DFT-r2SCAN predicts that monoclinic Cu2MnPd6 (C2/m) has a B0 of 169 GPa.

DFT-r2SCAN gives cubic Co2PdSe4 (Fd-3m) a principal EFG component Vzz at the Co site of -1.11 ×10²¹ V/m², an EFG asymmetry parameter η at the Co site of 0.00, a magnitude of the Co quadrupole coupling constant of 11.2 MHz, a highest-frequency Co NQR line of 2.41 MHz, a principal EFG component Vzz at the Pd site of 0.00 ×10²¹ V/m² and a principal EFG component Vzz at the Se site of 6.69 ×10²¹ V/m².

r²SCAN+U shifted to the HSE06 gap gives rhombohedral F6Li2NaV (R3) an absorption threshold for vertical transitions at α = 1 μm⁻¹ of 7.24 eV, a calculated E_onset − Eg of 3.49 eV, an absorption threshold for vertical transitions at α = 10 μm⁻¹ of 7.55 eV, a direct absorption coefficient at 589 nm of 0.00 per μm and a theoretical maximum power conversion efficiency of a 0.5 μm thick solar cell from direct absorption of 0.1 %.

DFT-r2SCAN gives hexagonal BLuNi4 (P6/mmm) a g(EF) of 0.39 per eV per atom.

DFT-HSE06 predicts that CsTbTe2 (P63/mmc) (remark: 4f levels left out) has a calculated VBM–CBM gap of 1.92 eV.

r²SCAN + SOC gives rhombohedral AtLaNa2O6 (R-3) a spin splitting of the valence band of 0.00 meV, a coefficient α of the SOC-induced valence-band spin splitting of 0.00 eV Å, a SOC-induced conduction-band spin splitting of 0.00 meV and a conduction-band spin-splitting constant α of 0.00 eV Å.

DFT-r2SCAN predicts that K2Cu2PdSe4 (C2/m) has a heat of formation of -0.65 eV per atom.

r²SCAN+rVV10 predicts that triclinic C16H30Cl4N4O2U (P-1) has a ΔE_hull of 153 meV per atom, a crystal binding energy relative to isolated atoms of 4.45 eV per atom, a density ρ of 1.99 g cm⁻³ and an E_form (SOC) of -0.420 eV per atom.

r²SCAN+rVV10 predicts that monoclinic Br4HgKRb (P21/m) has a magnitude of the K quadrupole coupling constant of 1.23 MHz and a highest-frequency K NQR line of 0.674 MHz.

r²SCAN+U gives BaAg2CuF6 (P21/c) a principal EFG component Vzz at the Cu site of -22.4 ×10²¹ V/m², an EFG asymmetry parameter η at the Cu site of 0.16, a magnitude of the Cu quadrupole coupling constant of 119 MHz and a highest-frequency Cu NQR line of 59.8 MHz.

r²SCAN+rVV10 predicts that BaGeSe2 (C2/c) has a ΔE_hull of 154 meV per atom, a crystal binding energy relative to isolated atoms of 4.17 eV per atom and a density ρ of 4.80 g cm⁻³.

DFT-r2SCAN gives triclinic Fr2Li2O4Si (P-1) a mean atomic volume of 16.9 Å³ per atom.